{"formula": "Hf3Mn8In", "sg": "P3m1", "xc": "DFT-r2SCAN", "sizes of spin moments (with spin-orbit coupling, Hf) [μB]": 0.22}
{"formula": "K2UNp2Te6", "sg": "#12", "xc": "r2SCAN+rVV10", "sizes of spin moments (with spin-orbit coupling, U) [μB]": 2.18, "sizes of spin moments (with spin-orbit coupling, Np) [μB]": 3.63, "net spin moment (with spin-orbit coupling) [μB per formula unit]": 9.67}